A N-for-O substitution (N_O) (site 4 of 4) in zinc metasilicate (Imm2, No. 44) (8.33% N doping) was studied in PBEsol0, where its calculated energy separation between the highest filled and lowest empty states equals 2.892 eV, its total spin magnetic moment of the cell equals 1 Bohr magnetons and its largest local magnetic moment (spin contribution) equals 0.554 Bohr magnetons. TaNb3P4 (C2) was studied in r2SCAN meta-GGA, where its mass per unit volume equals 7.626 g/cm^3, its average nearest-neighbour interatomic distance equals 2.535 angstrom, its a equals 4.713 angstrom, its unit-cell parameter b equals 11.44 angstrom, its c-axis lattice parameter equals 4.714 angstrom and its angle β between the conventional lattice vectors a and c equals 90.08 deg. Within PET-MAD-S 1.6+D3(BJ) (machine-learned potential), Sn5GeN8 (Pm) is found to have a highest Gamma-point phonon wavenumber of the calculated cell of 824.8 cm^-1. Within DFT (PBEsol), CsTlClBr (P4mm, No. 99) is found to have a harmonic average of the effective mass of holes over crystal directions of 0.594 m₀. The (001) surface plane of manganese monoarsenide (Pnma, No. 62) (11.9 Å thick layer) was studied in DFT (PBEsol), where its spin polarization near E_F equals -29.48 % and its largest local magnetic moment (spin contribution) equals 2.682 Bohr magnetons. Within r2SCAN meta-GGA, a neutral H interstitial defect (H_i) in W3Mo2 (I4/mmm, No. 139) (25-atom host supercell, W-rich regime) is found to have an energy of formation of 0.68 eV. Within DFT-LDA, a neutral Sc antisite on the In site (Sc_In) in ScInN2 (P3m1, No. 156) (36-atom cell, μ_i = μ_i(pure element)) (remark: doubtful: it includes the strain energy of another functional's geometry) is found to have an energy of formation of -3.82 eV. A neutral Y antisite on the Sc site (Y_Sc) (site 1 of 3) in YSc3AlN5 (Cm, No. 8) (simulation box of 30 atoms) was studied in PBE0, where its calculated largest E_g near the Fermi energy equals 1.949 eV and its calculated energy separation between the highest filled and lowest empty states equals 1.949 eV. A nanosheet of In2GaSeS3 (P3m1, No. 156) (2-layer-thick film) was studied in r2SCAN+rVV10 (remark: doubtful), where its E_vac − E_F equals 4.28 eV. A neutral Ga antisite on the Se site (Ga_Se) (site 2 of 2) in Ga4TeSe2S (P3m1, No. 156) (32-atom cell, μ_i = μ_i(pure element)) was studied in PBE+D3(BJ), where its energy of formation equals 2.83 eV. Ni2Cu (P-3m1, No. 164) was studied in DFT (PBE), where its a equals 2.503 angstrom and its c-axis lattice parameter equals 6.174 angstrom. The (111) surface plane of L12 LaPd3 (4.8 Å thick layer) was studied in PET-OMat-S (machine-learned potential), where its specific surface energy equals 0.93 J/m2. Within PBE+D3(BJ), NbWSe4 (P-6m2, No. 187) is found to have an electronic DOS in a window of about ±0.4 eV centered on the Fermi energy of 0.401 states/eV per atom. Within HSE03, a Cl-for-O substitution (Cl_O) (next to 3 W) in WMoO4 (P-6m2, No. 187) (25% Cl doping) (remark: doubtful) is found to have a total spin magnetic moment of the cell of 0.208 Bohr magnetons and a largest local magnetic moment (spin contribution) of 0.128 Bohr magnetons. Within rev-vdW-DF2, the (100) surface plane of WCrSi4 (C2/m, No. 12) (15.3 Å thick layer) (remark: doubtful) is found to have an E_vac − E_F of 4.53 eV. Within DFT (PBE), a Co-for-Li substitution (Co_Li) (site 1 of 3) in Li4H3O3Br (P21/m, No. 11) (6.25% Co doping) is found to have an a of 5.421 angstrom, a unit-cell parameter b of 7.656 angstrom, a c-axis lattice parameter of 6.572 angstrom, a doped-site bond distance d_avg, averaged over the 3 nearest neighbours of 2.146 angstrom and a volume change per atom of 0.029 %. Within DFT (PBEsol), the (010) surface plane of SnSiO4 (Pc, No. 7) (16.0 Å thick layer) is found to have an ionization energy of 8.29 eV. monoclinic diarsenic tritelluride was studied in optB86b-vdW, where its calculated electronic band gap equals 0.43 eV. In experiments on As2Te3 (C2/m), the band gap is 1.0 eV (monoclinic, 0 K). An Al-for-Si substitution (Al_Si) in cobalt disilicide (I4/mmm, No. 139) (-1.2% biaxial strain in the (001) plane, 1/16 doping) was studied in DFT (PBE), where its electronic DOS in a window of about ±0.4 eV centered on the Fermi energy equals 0.403 states/eV per atom. The (0001) surface plane of Fe3Ni2 (R-3m, No. 166) (4.1 Å thick layer) was studied in DFT-LDA, where its magnetization M equals 1.97 μB per atom. Ti2TaNbNi4Al8 (Fmm2, No. 42) was studied in SevenNet-l3i5 (machine-learned potential), where its bulk modulus B equals 119 GPa. Within MS2, Te substituting for Cl in alpha-BeCl2 (Ibam) (25% Te) is found to have a total spin magnetic moment of the cell of 1 Bohr magnetons and a largest local magnetic moment (spin contribution) of 0.387 Bohr magnetons. A sheet of Mo2ReS6 (Cm) (2 layers) was studied in PBE+D3(BJ), where its electronic DOS in a window of about ±0.2 eV centered on the Fermi energy equals 0.506 states/eV per atom. A sheet of Bi3SbTe6 (Cm) (2 layers) was studied in r2SCAN+D4, where its harmonic average of the effective mass of holes over crystal directions equals 0.675 m₀.